Task: estimate the r2SCAN+rVV10 result for an inhibitor layer of acetylacetone (enol) (bound by Hacac → C5H7O2* + ½ H2) on clean Co(0001) (surface cell area 1.47 nm², 0.7 molecules nm⁻²).
Answer: fraction of the surface covered by the molecules' van der Waals spheres 0.25, diameter of the widest opening 8.0 Å and mean height of the molecules' top atoms above the surface 4.0 Å

Task: estimate the optB88-vdW//r2SCAN+rVV10 result for the reaction [C5H9O2]* + HfCl4 → Cl* + [C5H9O2]HfCl3 at a full inhibitor layer of pivalic acid (bound by tBuCOOH + NH2* → C5H9O2* + NH3; 3.4 per nm²), less one molecule per cell, on NH₂/NH-terminated amorphous Si₃N₄ (4.3 NH₂/nm², 4.3 NH/nm²) (simulation cell cross-section 1.16 nm²) (remark: not checked against measurements; an unconfirmed saddle; its edge-sharing tetrahedra may be unusually reactive; one patch of a glass that a learned potential made; the slab has a lower form).
Answer: transition-state energy (relative to the separated reactants) 0.46 eV and activation barrier (from the adsorbed state) 1.81 eV